Calculated properties

## an O vacancy near the interface of HfO2/SiO2 on Si0.75Ge0.25(001) strained to Si, 0.3 Å into the Si0.75Ge0.25 from interface 1, the upper (001) face of Si0.75Ge0.25 against SiO2, total charge 0, reaction: among the atoms of Si-Si + HCl, a step that breaks Si-Si and O-H and forms Si-H and Si-H
r²SCAN results
remark: one path at one site in one model; a more direct path may be much lower; not checked against measurements
transition-state energy relative to the isolated neutral site and gas-phase HCl: 0.78 eV

## regular silicon-silicon bond near the interface of SiO2 on Si0.75Ge0.25(001) biaxially strained to match silicon, 1.6 Å into the Si0.75Ge0.25 from interface 1, total charge 0, reaction: Si-Si + HCl → Si-Cl + H-Si
r²SCAN results
remark: one path at one site in one model; more than one step, with one saddle converged; not checked against measurements
transition-state energy relative to the isolated neutral site and gas-phase HCl: 1.90 eV

## non-defect Si–Si bond near the interface of Si(001) covered by SiO2, 0.2 Å into the amorphous SiO2 from interface 2, total charge 0, reaction: Si-Si + HCl → Si-Cl + H-Si
r2SCAN+rVV10 results
remark: one path at one site in one model; an end point may not be fully relaxed; more than one step, with one saddle converged; not checked against measurements
transition-state energy relative to the isolated neutral site and gas-phase HCl: 2.52 eV